Compound; Space group; System; Functional; Remark; Result
SiC; R-3m, no. 166; -; HSE06; -; "N_v*K* for holes (HSE06) 1.6; smallest principal hole effective mass (HSE06) 0.71 m₀; smallest HSE06 direct gap between the top two valence bands near the band edge 0.02 eV; assured valence-band Fermi surface complexity factor N_v*K* from HSE06 1.6; assured hole density-of-states effective mass (HSE06) 1.45 m₀"
Zr3TiO4S4; R3, no. 146; -; HSE06; -; "theoretical minimum direct band gap 3.13 eV; theoretical E_g^SOC 2.82 eV"
CuOsF6; P-1; temperature: 300; HSE06; without scattering by spins; "lattice contribution to the thermal conductivity at 300 K, maximum over all directions (Boltzmann transport, HSE06) 5.88 W/mK; orientation-averaged phonon thermal conductivity at 300 K excluding phonon-isotope scattering (BTE with the HSE06 hybrid functional) 3.87 W/mK; lattice thermal conductivity along the a axis at 300 K from the Boltzmann transport equation with HSE06 4.27 W/mK; κ_lat along the b axis at 300 K from the phonon Boltzmann equation in HSE06 2.78 W/mK; κ_L along c at 300 K (HSE06, phonon BTE) 5.86 W/mK"
SrGeSi4; P-3m1, no. 164; -; r²SCAN, for the best-conducting or the mean polarisation; -; photon energy at which the interband ε_2 reaches 1 for the best-conducting or the mean polarization 1.24 eV
Ca2CuTeO6; P-1, no. 2; temperature: 300; r²SCAN+U; -; "r2SCAN+U BTE 4ph share of heat-carrying phonon scattering at T = 300 K 18.7 %; phonon mean free path at 50% cumulative lattice thermal conductivity at 300 K (BTE, r2SCAN+U) 21.6 nm"
YZr3Pt4Sn3Sb; P-43m, no. 215; -; r2SCAN; -; "shear modulus G 66 GPa; Young's modulus (Y) 171 GPa"
AlTa4S8; F-43m, no. 216; -; r²SCAN+rVV10; -; magnetic moment per atom 0.00 μB/atom
Mo4Zn5Ga5; Cmmm; -; r2SCAN; -; "shear modulus G 76 GPa; Young's modulus (Y) 191 GPa"
MnPd7; P-6m2, no. 187; -; PBEsol; -; "intrinsic (phonon-limited) resistivity along the easy transport direction at 300 K 11.75 μΩ cm; average transport spin polarization P (phonon scattering only) 60 %; unsigned mean current spin polarisation with phonon scattering alone 60 %; maximum spin polarization of the phonon-limited current over all directions 62 %"
AuVS2; P63/mmc, no. 194; -; r2SCAN; -; E_f -0.83 eV/atom
TlScTe2; R-3m, no. 166; -; HSE06; -; "theoretical minimum direct band gap 1.22 eV; theoretical E_g^SOC 0.50 eV; density 6.58 g/cm³; signed distance to the hull of all other phases (positive above) -56 meV per atom"
Li2SrCa2Ge2Te4Se2; R-3m; -; r²SCAN+rVV10; -; atomic volume 27.0 Å3/atom
IrWO6; R-3; -; r²SCAN+U; -; "density 7.57 g/cm³; signed distance to the hull of all other phases (positive above) 97 meV per atom; DOS(E_F) 0.14 per eV per atom"
YBiO3; R3c, no. 161; -; r2SCAN; -; "lattice contribution to the thermal conductivity along a at 300 K (Boltzmann transport, r2SCAN functional) 3.36 W/mK; κ_L along b at 300 K (r2SCAN, phonon BTE) 3.36 W/mK; κ_L along c at 300 K (r2SCAN-BTE) 3.45 W/mK; phonon mean free path at which the normalized cumulative κ_L reaches 0.5 (BTE with r2SCAN, T = 300 K) 35.2 nm; isotope-pure κ_ph at T = 300 K, averaged over directions (BTE, r2SCAN) 3.39 W/mK; four-phonon scattering rate of heat-carrying phonons normalized to their total rate at 300 K (Boltzmann equation, r2SCAN functional) 13.0 %"
monoclinic WO3; P21/c, no. 14; (001) surface plane; r2SCAN; -; ionization potential 8.12 eV
Be3FeO4; P-43m, no. 215; -; r²SCAN+U; -; atomic volume 8.2 Å3/atom